Computed values

[DFT (PBEsol)] ZrCr2Pd9 [P4/mmm]: volume per atom = 14.7 Å³/atom
[DFT (PBEsol)] ZnMg2S2Se [C2]: volume per atom = 18.5 Å³/atom
[DFT (PBEsol)] La2TaNbO8 [P2], +1.5% shear strain between [100] and [010]: electron effective mass m* = 2.32 m_e
[r²SCAN-L] gold tin antimonide AuSnSb [P3m1]: density of states within about 0.2 eV of the Fermi energy = 0.478 states/eV per atom, mean carrier speed at the Fermi energy = 10.53 10⁵ m/s
[HSE06 hybrid DFT] Sr6TeS4Se [C2/m], at 2 GPa: volume per atom = 28.5 Å³/atom
[r²SCAN+SOC] Y-Cd-Al compound Y3Cd4Al2 [C2/m]: density of states within about 0.2 eV of the Fermi energy = 0.616 states/eV per atom
[r2SCAN meta-GGA] beryllium copper lead selenide BeCu2PbSe4 [C2]: volume per atom = 22.3 Å³/atom
[MACE-MPA-0 (machine-learned potential)] Ti-Nb-Pt compound Ti2NbPt [Ama2]: ΔH_f = -0.58 eV/atom